Simulation summary

CrGa4 (Immm) by WC (remark: not the ground state) → density of electronic states g(E) within roughly 0.2 eV on either side of the Fermi level 0.477 states/eV per atom, spin polarization near the Fermi level 2.98 %, largest local magnetic moment (spin contribution) 3.526 μ_B
InAlSb2 (P-4m2) by GW (G0W0@PBE) → calculated minimum direct energy gap 0.784 eV
α-lead(II) oxide (P4/nmm), under biaxial strain of -1.5% in the (001) plane, other dimensions fixed by LDA → energy relative to the unstrained structure 4.952 meV atom⁻¹, half-trace of the in-plane stress tensor (compression negative) -2.666 GPa
NbMoIrAg (Pmm2) by PBE (remark: without LO-TO splitting) → highest Γ-point phonon frequency 240 cm-1
Zn4SiGe3N8 (P1), uniaxial [010] strain of -2.4% by r2SCAN+D3(BJ) → calculated E_gap 2.5 eV
Zn2SeTe (R3m), +1.5% (0001) biaxial strain by Stillinger-Weber (force field) → energy relative to the unstrained structure 5.146 meV atom⁻¹, half-trace of the in-plane stress tensor (compression negative) 2.050 GPa
Ga3Al3N5Sb (P3m1) by PET-OMat-S (machine-learned potential) → elastic stiffness coefficient c11 244.6 GPa, elastic stiffness coefficient c12 89.97 GPa, elastic stiffness coefficient c13 27.42 GPa, elastic stiffness coefficient c33 80.72 GPa, elastic stiffness coefficient c44 -299.6 GPa
rock-salt chromium nitride by PBE (remark: not the ground state) → magnetic moment per atom 1.0 μ_B/atom
InGa4Sb5 (I-4) by PBEsol → cell volume per atom 30 Å3/atom
CrCo2Al (Fm-3m) by LDA → magnetic moment per atom 0.8 μ_B/atom [experimental value: saturation moment per atom = 0.388 μB (at 4.2 or 5 K)]
Te2MoO9 (P4/mmm), 2.5 GPa by MACE-MPA-0 (machine-learned potential) → cell volume per atom 14 Å3/atom
CuSnO2, sheet, under an in-plane biaxial strain of +0.75% by PBEsol → mean distance to the closest neighbouring atom 2.009 angstrom, vertical distance between the top and bottom atoms 1.502 angstrom, shortest Cu nearest-neighbour distance 1.932 angstrom, distance from copper to the furthest atom in its first coordination sphere 1.932 angstrom
W2Mo2SSe7 (P3m1), -2.4% biaxial strain in the (0001) plane by optB88-vdW (remark: doubtful) → directionally averaged hole effective mass (harmonic mean) 1.403 m_e
Mg2ScPO2 (I4/mmm), 4 GPa by r2SCAN → lattice constant a 3.807 angstrom, cell parameter along the c axis 10.87 angstrom, theoretical density 3.298 g/cm3, mean distance to the closest neighbouring atom 2.132 angstrom, shortest O nearest-neighbour distance 1.992 angstrom, distance from oxygen to the furthest atom in its first coordination sphere 2.131 angstrom
Al2AsBi (P3m1) by PET-MAD-S 1.6 (machine-learned potential) → cell volume per atom 27 Å3/atom
MgHg4Se3Te2 (R3m) by PW91 → cell volume per atom 32 Å3/atom